Calculated properties

Within DFT-HSE06, cubic intermetallic SrIn₅ (space group F-43m, #216) is found to have an electronic DOS in a window of about ±0.4 eV centered on the Fermi energy of 0.487 states/eV per atom.
Within DFT (LDA), a Mo-on-In substitution (site 1 of 2) in super-Cmcm indium monoantimonide (site fraction 1/12) is found to have an electronic DOS in a window of about ±0.4 eV centered on the Fermi energy of 0.457 states/eV per atom, a degree of spin polarisation around EF of 2.59 %, a net spin magnetisation per cell of 1.827 μ_B and a largest single-site spin moment (m_max) of 1.716 μ_B.
Within DFT-r2SCAN, tetragonal indium gold germanide (InAu₇Ge₂) (space group I4/mmm, #139) is found to have an electronic DOS in a window of about ±0.4 eV centered on the Fermi energy of 0.344 states/eV per atom.
A Ge-on-Si substitution in monoclinic scandium aluminum silicide (Sc₂AlSi₂) (space group C2/m, #12) (site fraction 1/12) was studied in DFT-HSE06, where its electronic DOS in a window of about ±0.4 eV centered on the Fermi energy equals 0.360 states/eV per atom.
tetragonal B₂Fe₅Ga (space group I4/mcm, #140) was studied in DFT-PBEsol, where its electronic DOS in a window of about ±0.4 eV centered on the Fermi energy equals 0.846 states/eV per atom, its degree of spin polarisation around EF equals -42.47 % and its largest single-site spin moment (m_max) equals 2.064 μ_B.
Within TM, orthorhombic molybdenum diphosphide (space group Cmc2₁, #36) is found to have an electronic DOS in a window of about ±0.4 eV centered on the Fermi energy of 0.182 states/eV per atom.
Within HISS, Au substituting for Nb in C15 NbCr2 (space group Fd-3m) (1 in 8) is found to have an electronic DOS in a window of about ±0.4 eV centered on the Fermi energy of 0.520 states/eV per atom.
Within BEEF-vdW, monoclinic CSi₄Ta₂Zr₄ (space group C2/m, #12) is found to have an electronic DOS in a window of about ±0.4 eV centered on the Fermi energy of 0.461 states/eV per atom and a mixing energy relative to Zr₄Ta₂C₅ and Zr₄Ta₂Si₅ in the C2/m structure of 43.71 meV/atom.
Within mBEEF, a Re-on-Pd substitution in beta-CuPd (site fraction 1/16) (remark: doubtful) is found to have an electronic DOS in a window of about ±0.4 eV centered on the Fermi energy of 0.732 states/eV per atom.
A Sn-on-Al substitution in L21 AlCo₂Ta (site fraction 1/8) was studied in DFT-PBEsol, where its electronic DOS in a window of about ±0.4 eV centered on the Fermi energy equals 0.591 states/eV per atom, its degree of spin polarisation around EF equals -18.00 %, its net spin magnetisation per cell equals 15.87 μ_B and its largest single-site spin moment (m_max) equals 1.004 μ_B.
Within DFT-HSE06, cubic barium titanium iron oxide (Ba₂TiFeO₆) (space group Fm-3m, #225) is found to have an electronic DOS in a window of about ±0.4 eV centered on the Fermi energy of 0.136 states/eV per atom, a degree of spin polarisation around EF of 92.30 % and a largest single-site spin moment (m_max) of 3.806 μ_B.
Within DFT-PBEsol, Ba3TaNbCrO9 (space group P3m1) is found to have an electronic DOS in a window of about ±0.4 eV centered on the Fermi energy of 0.132 states/eV per atom, a degree of spin polarisation around EF of -78.52 %, a Γ-point frequency of the computational cell's topmost phonon branch of 721.5 cm⁻¹ and a largest single-site spin moment (m_max) of 2.084 μ_B.
Within SOGGA, monoclinic intermetallic Ta₃W₁₂Mo (space group C2/m, #12) is found to have an electronic DOS in a window of about ±0.4 eV centered on the Fermi energy of 0.408 states/eV per atom.
Cu substituting for Fe in Ba2FeWO6 (space group Fm-3m) (1 in 4) was studied in DFT-PBEsol, where its electronic DOS in a window of about ±0.4 eV centered on the Fermi energy equals 0.290 states/eV per atom, its degree of spin polarisation around EF equals -89.73 %, its net spin magnetisation per cell equals 13 μ_B and its largest single-site spin moment (m_max) equals 3.648 μ_B.
tetragonal palladium copper arsenide (Pd₇CuAs₂) (space group I4/mmm, #139) was studied in r²SCAN+SOC, where its electronic DOS in a window of about ±0.4 eV centered on the Fermi energy equals 0.463 states/eV per atom.
Within DFT-HSE06, a neutral missing Ir atom (site 1 of 2) in orthorhombic intermetallic Ir₂Ni (space group Pnma, #62) (simulation box of 24 atoms) is found to have an electronic DOS in a window of about ±0.4 eV centered on the Fermi energy of 0.877 states/eV per atom.
Within HISS+SOC, monoclinic intermetallic Ag₃PtAlGa (space group Pm, #6) is found to have an electronic DOS in a window of about ±0.4 eV centered on the Fermi energy of 0.219 states/eV per atom.
Within DFT-HSE06, a neutral Ti-on-Ga antisite in HfTiZnGa (space group I-4m2) (32-atom cell) is found to have an electronic DOS in a window of about ±0.4 eV centered on the Fermi energy of 0.616 states/eV per atom.
A Sn-on-In substitution (site 1 of 3) in orthorhombic intermetallic Sr₅In₃ (space group Fmmm, #69) (site fraction 1/12) was studied in DFT-PBEsol, where its electronic DOS in a window of about ±0.4 eV centered on the Fermi energy equals 1.049 states/eV per atom.
A neutral missing Hf atom in cubic intermetallic MgHfNi₄ (space group F-43m, #216) (simulation box of 24 atoms) was studied in TPSS, where its electronic DOS in a window of about ±0.4 eV centered on the Fermi energy equals 0.877 states/eV per atom.
Neutral O in an interstitial position in cubic intermetallic SrMg₄La (space group F-43m, #216) (simulation box of 24 atoms) was studied in v2-sregTM, where its electronic DOS in a window of about ±0.4 eV centered on the Fermi energy equals 0.790 states/eV per atom.
A Co-on-Ni substitution in tetragonal intermetallic Mo₂RuNi (space group P4/mmm, #123) (site fraction 1/8) was studied in DFT-r2SCAN, where its electronic DOS in a window of about ±0.4 eV centered on the Fermi energy equals 0.658 states/eV per atom.
A neutral native Zr interstitial in trigonal dizirconium carbide (space group P-3m1, #164) (simulation box of 27 atoms) was studied in DFT-HSE06, where its electronic DOS in a window of about ±0.4 eV centered on the Fermi energy equals 0.622 states/eV per atom.
A Br-on-Te substitution (site 1 of 3) in monoclinic barium aluminum telluride (Ba₂AlTe₄) (space group P2₁/m, #11) (site fraction 1/16) was studied in DFT-r2SCAN (remark: doubtful), where its electronic DOS in a window of about ±0.4 eV centered on the Fermi energy equals 0.120 states/eV per atom.
trigonal tungsten molybdenum chromium nitride (W₂Mo₅CrN₈) (space group P3m1, #156) was studied in DFT-PBEsol, where its electronic DOS in a window of about ±0.4 eV centered on the Fermi energy equals 0.463 states/eV per atom, its modulus of rigidity (Hill average) equals 231.7 GPa, its Young's modulus (Voigt–Reuss–Hill average) equals 578.8 GPa, its elastic tensor component C11 equals 661.9 GPa, its elastic tensor component C12 equals 222.2 GPa and its elastic tensor component C13 equals 222.2 GPa.
A neutral missing N atom (site 2 of 2) in rhombohedral zirconium molybdenum nitride (Zr₃Mo₃N₄) (space group R32, #155) (simulation box of 40 atoms) was studied in DFT-PBEsol, where its electronic DOS in a window of about ±0.4 eV centered on the Fermi energy equals 0.505 states/eV per atom.
A neutral Sc vacancy in Sc2Pt9Zn (space group P4/mmm) (24-atom cell) was studied in r²SCAN+SOC, where its electronic DOS in a window of about ±0.4 eV centered on the Fermi energy equals 0.773 states/eV per atom.
An Ir-on-Ge substitution in A15 triniobium germanide (6.25% Ir-doped) was studied in DFT-PBEsol, where its electronic DOS in a window of about ±0.4 eV centered on the Fermi energy equals 0.996 states/eV per atom.
orthorhombic intermetallic CoPdNi₆ (space group Cmmm, #65) was studied in DFT-PBEsol, where its electronic DOS in a window of about ±0.4 eV centered on the Fermi energy equals 1.383 states/eV per atom, its degree of spin polarisation around EF equals -65.31 % and its largest single-site spin moment (m_max) equals 1.823 μ_B.
Within DFT-HSE06, an As-on-Sb substitution (site 1 of 2) in monoclinic Sb₃Te₄Y₈ (space group C2/m, #12) (site fraction 1/6) is found to have an electronic DOS in a window of about ±0.4 eV centered on the Fermi energy of 0.400 states/eV per atom.
Within DFT-r2SCAN, an As-on-Te substitution (site 3 of 6) in monoclinic Ge₃Sc₂Te₆ (space group Cm, #8) (site fraction 1/18) is found to have an electronic DOS in a window of about ±0.4 eV centered on the Fermi energy of 0.165 states/eV per atom.
A neutral missing Ca atom (7-fold site) in orthorhombic calcium indium silicide (Ca₅InSi₂) (space group Fmmm, #69) (simulation box of 32 atoms) was studied in DFT-r2SCAN (remark: doubtful: the average over energy may be far from the value at the Fermi level itself, and can even change the other way), where its electronic DOS in a window of about ±0.4 eV centered on the Fermi energy equals 0.625 states/eV per atom.